DFT results

| Formula | Symmetry | Case | Method | Remark | Result |
|---|---|---|---|---|---|
| β-Si3N4(0001) terminated with 6.0 NH2 and 6.0 NH groups per nm² | - | reaction N-SiHCl2* + NH3 → N-SiHCl(NH2)* + HCl (co-reactant's ligand exchange; following N-H* + SiHCl3 → N-SiHCl2* + HCl; the grafted Si is bonded to one NH of the surface), 1.50 nm² surface cell | HSE06-D3(BJ)//r2SCAN+rVV10 | not checked against measurements | ΔE_ads before reaction (negative if bound) -0.43 eV; E(separated products) − E(separated reactants) 0.51 eV; best-site reaction energy including product desorption, from separated reactants to separated products (best of the sites found) 0.45 eV; reaction energy ΔE, separated reactants → adsorbed products (before desorption) 0.05 eV; product desorption energy 0.46 eV |
| low-density a-InGaZnO4 model with ρ = 5.53 g·cm⁻³ | - | In atom (bonded to 5 O; 3.69 Å from the defect) at interstitial H (charge +1; as a hydroxyl; nearest metals In at 2.6 Å, In at 2.6 Å, Zn at 2.8 Å, Ga at 3.0 Å and Ga at 3.0 Å) | r2SCAN | not checked against measurements; a learned potential made the glass; without the cell's charged background, about 0.2 eV higher per unit of positive charge; with the core hole its sign may differ | initial-state In 1s core-level shift (CLS) from the mean In binding energy in the defect-free film 0.56 eV; initial-state chemical shift of the In 1s XPS binding energy from the same atom's defect-free value 0.03 eV |
| decomposition of the ZnCl adsorbate to Zn and Cl adatoms on ruthenium (0001) | - | - | harmonic transition-state theory on RPBE//rev-vdW-DF2 | - | log10 of the rate constant of the forward reaction in s⁻¹ at 200 °C 8.0; log10 of the rate constant of the forward reaction in s⁻¹ at 300 °C 8.7; log10 of the rate constant of the forward reaction in s⁻¹ at 400 °C 9.2; log10(k_rev/s⁻¹) at 300 °C, per site at unit coverages 8.6 |
| the gas-phase reaction SiFI3 → SiFI2 + I | - | - | PBE0-D3(BJ) | - | enthalpy change for the reaction at 298 K 281.6 kJ mol⁻¹; entropy change of the reaction at 298 K and 1 bar 150 J/(mol K) |
| beta-gallia | #12 | gallium self-interstitial adjacent to sulfur substituting for oxygen, charge +1, on the Ga site with 6 O at 1.94 to 2.08 Å and the O site with 3 Ga at 1.84 to 1.94 Å, atom: S with 4 Ga at 2.25 to 2.31 Å and 3 O at 2.85 to 2.90 Å, part of the defect | r2SCAN ΔSCF | such values missed their lab check, which had only other elements | S 2p core-level shift with respect to S_O in the 0 charge state 0.71 eV; initial-state contribution to the S 2p core-level shift relative to substitutional S on the O site in charge state 0 0.73 eV; final-state contribution to the S 2p core-level shift relative to S on the O site in charge state 0 -0.02 eV |
| reaction Ni(iPr-amd)* → Ni(CH3CH(CH3)NC(CH3)NC(CH3)CH3)* + H* on Ni-terminated δ-Ni2Si(100) (axes b < a < c) | - | iPr-amd: N,N'-diisopropylacetamidinate | optB88-vdW//rev-vdW-DF2 | this method puts whole depositions too far uphill | Δ_rE for separately adsorbed species 0.21 eV |
| OH-terminated α-cristobalite SiO2(101), 4.9 single SiOH/nm² | - | reaction O-GaEt2* + H2O + H2O → O-GaEt(OH)* + C2H6 + H2O (co-reactant's ligand exchange; following O-H* + GaEt3 → O-GaEt2* + C2H6; the grafted Ga is bonded to one O and one OH of the surface), 1.63 nm² surface cell | r2SCAN+rVV10 | - | lower bound on ν‡ (imaginary mode, absolute value) 963 cm^-1 |
| the gas-phase reaction SiHMe(OEt)2 + NH3 → SiHMe(NH2)(OEt) + EtOH | - | - | ωB97M-V//PBE0-D3(BJ) | not checked against measurements | ΔH(298 K) of reaction 48.0 kJ mol⁻¹; ΔG_rxn at 298 K and 1 bar 40 kJ mol⁻¹; ΔG_rxn at 500 K and 1 bar 32 kJ mol⁻¹; ΔG_rxn at 700 K and 1 bar 24 kJ mol⁻¹ |